Simulation summary

Formula & Symmetry & System & Functional & Density of states within about 0.4 eV of the Fermi level [states/eV per atom] \\
\hline
intermetallic CoGa3 & P4_2/mnm & - & revPBE & 0.419 \\
titanium tin selenide (TiSnSe4) & P-3m1 & neutral Sn monovacancy, supercell of 24 atoms & PBE+D3(BJ) & 0.330 \\
calcium indium silicide (CaIn2Si2) & P4mm & La replacing Ca, 25% La-doped & GGA-PBEsol & 0.214 \\
titanium tantalum telluride (TiTaTe4) & P-3m1 & - & GGA-PBE & 0.538 \\